Computed values

tetragonal Ni₈Si(211) (I4/mmm, No. 139) by DFT (r2SCAN) => surface energy per unit area 2.38 J m⁻²
monoclinic InAlSe₃(110) (Cc, No. 9) by DFT (r2SCAN) => surface energy per unit area 0.37 J m⁻²
cubic AgMoO₃(221) (Pm-3m, No. 221) by DFT (r2SCAN) (remark: perhaps lowered by a distortion) => surface energy per unit area 1.12 J m⁻²
AgInSnSe2S2 (Imma), (001) surface by DFT (r2SCAN) => surface energy per unit area 0.39 J m⁻²
CsK5B12O20Br2 (Pm), (110) surface by DFT (r2SCAN) (remark: may be polar) => surface energy per unit area 0.54 J m⁻²
tetragonal Hf₂TaNbC₄(100) (I-4m2, No. 119) by DFT (r2SCAN) => surface energy per unit area 1.69 J m⁻²
cubic Mo₆ZnP(210) (Pm-3, No. 200) by DFT (r2SCAN) => surface energy per unit area 2.77 J m⁻²
orthorhombic strontium zirconium selenide(100) (Pnma, No. 62) by DFT (r2SCAN) => surface energy per unit area 0.51 J m⁻²
cubic Zr₄Ni₄Ge₃Si(110) (P-43m, No. 215), no spin by r2SCAN+rVV10 => surface energy per unit area 2.69 J m⁻²
trigonal Ba₂MgCl₆(10-11) (P-3, No. 147) by r2SCAN+rVV10 => surface energy per unit area 0.43 J m⁻²
NiPtGe2 (Pmn21), (111) surface, no spin by DFT (r2SCAN) => surface energy per unit area 1.26 J m⁻²
triclinic La₅Al₃Ti₃O₁₈(110) (P-1, No. 2) by DFT (r2SCAN) => surface energy per unit area 1.20 J m⁻²
rhombohedral RaAcS₂(0001) (R-3m, No. 166) by DFT-PBEsol => surface energy per unit area 0.76 J m⁻²
Mg2RhCuSb2 (I-42d), (101) surface by r2SCAN+rVV10 => surface energy per unit area 1.27 J m⁻²
monoclinic BeV₂O₄(10-2) (P2₁/c, No. 14) by r2SCAN+U => surface energy per unit area 1.69 J m⁻²
orthorhombic SrPb₂Bi(131) (Cmcm, No. 63) by r2SCAN+rVV10 => surface energy per unit area 0.47 J m⁻²
Ni8Cr2O11 (P-1), (001) surface by r2SCAN+U (remark: may be polar) => surface energy per unit area 1.76 J m⁻²
cubic Sr₂ZrSiO₆(210) (Fm-3m, No. 225) by DFT (r2SCAN) => surface energy per unit area 1.33 J m⁻²
orthorhombic Sc₆HfZr₂(133) (Amm2, No. 38) by DFT-PBEsol => surface energy per unit area 1.50 J m⁻²
orthorhombic KHf₂S₄(010) (Pmmn, No. 59) by DFT (r2SCAN) => surface energy per unit area 0.32 J m⁻²
cubic Sr₃SnSeS₃(100) (Pm-3m, No. 221) by DFT (r2SCAN) => surface energy per unit area 0.35 J m⁻²
monoclinic LaCoAl(100) (C2/m, No. 12), no spin by DFT (r2SCAN) => surface energy per unit area 0.89 J m⁻²
SnGe3(SeO3)8 (R-3), (0001) surface by r2SCAN+rVV10 => surface energy per unit area 0.92 J m⁻²
monoclinic Sc₂FeGe₂(20-1) (C2/m, No. 12) by DFT (r2SCAN) => surface energy per unit area 1.08 J m⁻²